Calculated properties

Crystal & System & Theory & Remark & ¹⁷O quadrupolar coupling constant C_Q [MHz] \\
\hline
InGaZnO$_{4}$ with an amorphous structure & O atom (bonded to 1 In and 2 Zn at 1.89 to 2.03 Å), defect-free, quenched sample 4 & HSE06 on r2SCAN geometries & such values missed their lab check; a learned potential made the glass & 5.67 \\